SiSiSi adsorbed on Mo(321) by optB88-vdW//rev-vdW-DF2 (remark: the same calculation in rev-vdW-DF2 missed its lab check; an adsorbate's atoms are at most weakly bonded to each other) -> formation energy (against SiH4(g) and H2(g)) -4.58 eV
RuSi (Pm-3m), migration of the F interstitial, p(HF) = p(H2) = 1 bar, assuming a dilute solution and no compound formation by RPBE + harmonic transition-state theory on rescaled r2SCAN geometries and vibrations (remark: not checked against measurements) -> log10 of the permeability in atoms/(m s) (100 °C) -62.0, log10 of the permeability in atoms/(m s) (400 °C) -26.4, log10 of the permeability in atoms/(m s) (800 °C) -9.8
Y-doped tetragonal (P42/nmc) Hf0.5Zr0.5O2 with Y on 18.8% of cation sites and compensating vacancies on 4.69% of O sites, fully relaxed, single Hf13Zr13Y6O61 SQS by PBEsol (remark: the same calculation in r2SCAN+rVV10 missed its lab check; the tetragonal cell is distorted, and is tetragonal only on average; nearer to cubic than to tetragonal) -> mean static permittivity (at fixed strain) 31.0, lowest principal static permittivity (at fixed strain) 27.7, middle principal static permittivity (at fixed strain) 28.3, highest principal static permittivity (at fixed strain) 37.1
antipolar orthorhombic (Pbca) Hf0.5Zr0.5O2 doped with 6.25 cat.% La, charge-compensated by oxygen vacancies on 1.56% of the O sites, film constrained in plane to the (001) net of the polar phase, biaxially strained by -1%, own lowest-energy orientation, alloy modeled by one Hf15Zr15La2O63 SQS by r2SCAN (remark: not checked against measurements) -> shortest edge of the pseudocubic cell 5.027 Å, middle edge of the pseudocubic cell 5.147 Å, longest edge of the pseudocubic cell 5.245 Å
the gas-phase reaction Al(NEtMe)3 + H2S → Al(NEtMe)2(SH) + HNEtMe by PBE0-D3(BJ) (remark: not checked against measurements) -> reaction enthalpy at 298 K -37.5 kJ/mol, reaction entropy at 298 K and 1 bar 34 J/(mol K)
α-cristobalite SiO2(101) (4.9 single silanols per nm²) with adsorbed Mo(CO)6, 0.61 intact molecules per nm² by RPA+rSE@PBEsol//r2SCAN+rVV10 (remark: not checked against measurements) -> adsorption energy (negative if bound) -0.51 eV
melt-quenched amorphous InGaZnO4 (quench rate 270 K/ps), 24 In atoms, pristine structure from quench run 4 by r2SCAN (remark: such values missed their lab check, which had only other elements; a learned potential made the glass) -> mean size of the quadrupole coupling C_Q of ¹¹⁵In (over all) 200 MHz, mean size of the quadrupole coupling C_Q of ¹¹⁵In (over the 11 bonded to 5 O) 217 MHz, mean size of the quadrupole coupling C_Q of ¹¹⁵In (over the 12 bonded to 6 O) 192 MHz
a parallel bilayer of PtS2 on H-MoTe2 sliding from AbA BcA to AbA CaB stacking, sites lettered from the bottom, anions in capitals, strained to a common lattice by LDA (remark: not checked against measurements) -> lattice constant 3.491 Å, change in the electrostatic potential step (vacuum above minus below) 275.7 mV, switchable 2D polarization (half the magnitude of the change in the vertical dipole per area) 1.220 pC/m, sliding barrier (out of AbA BcA stacking) 50.88 meV per unit cell, sliding barrier per area (out of AbA BcA stacking) 4.819 meV/Å², sliding barrier (out of AbA CaB stacking) 16.84 meV per unit cell
diamond-cubic Ge (Fd-3m), Au on Ge's site by r2SCAN with HSE06 band edges (remark: a further charge may be stable; this method missed its lab check) -> lowest stable charge -1 e
β-Ga2O3, defect pair of a C-for-O substitution and a Mg-for-Ga substitution, charge +2, at a 6-fold site of Ga and a 3-fold site of O, C1 symmetry, local vibrational mode: the 2nd highest of 2, mainly a stretch of O-C by r2SCAN (remark: its lab check passed, but had no case like this) -> isotope shift of the harmonic wavenumber (¹³C in place of ¹²C at the defect's C) -25.2 cm-1, isotope shift of the harmonic wavenumber (¹⁸O in place of ¹⁶O at an O 1.41 Å from the defect's C) -13.4 cm-1
gaseous MnCp⁺, cation of: (cyclopentadienyl)manganese by ωB97M-V//ωB97X-D3(BJ) -> ground-state spin multiplicity 6
InAs, Y-for-In substitution by r2SCAN+rVV10 -> Bader charge of the Y atom (defect charge 0) 1.81 e
magnesium-doped tetragonal Hf0.5Zr0.5O2 (P42/nmc), 3.12% of cation sites, with O vacancies on 1.56% (compensating) plus 3.12% (uncompensated) of O sites, fully relaxed, single Zr16Hf15MgO61 SQS by r2SCAN+rVV10 (remark: not checked against measurements; the tetragonal cell is distorted, and is tetragonal only on average; the cell is held, and may deform if free) -> mean optical permittivity 5.35
wurtzite BeO (P6_3mc), C-for-O substitution by DD-RSH-CAM (remark: an unsure finite-size correction; the carriers may be the host's own; a charge may not be stable; the host's gap may be too wide) -> transition level above valence band (+6/+4) 2.21 eV, transition level below conduction band (+6/+4) 9.46 eV
(0001) facet of a graphite crystal, one impact of a neutral 48 eV Ar atom, incident along the normal, aimed at a point 0.1 Å from the highest C atom, on a line that passes 0.10 Å from C at the top and 1.36 Å from C at the top, slab at 0 K by r2SCAN molecular dynamics (remark: the whole top sheet rose, which only so small a cell allows; one trajectory, not a mean) -> kinetic energy of the atoms that stay (at the run's end, after 380 fs) 11.59 eV, gain in potential energy (at the run's end, after 380 fs) 14.10 eV, energy carried off by the damping that stands for the surrounding solid (at the run's end, after 380 fs) 16.87 eV
4H-SiC, Au interstitial defect, minimum-energy geometry along the jump path by r2SCAN (remark: a rival form or path lies close; not checked against measurements) -> lowest principal value of the elastic dipole (positive if it expands the crystal) (charge -1, Fermi level at the valence band top) 24.7 eV, middle principal value of the elastic dipole (positive if it expands the crystal) (charge -1, Fermi level at the valence band top) 24.8 eV, highest principal value of the elastic dipole (positive if it expands the crystal) (charge -1, Fermi level at the valence band top) 41.6 eV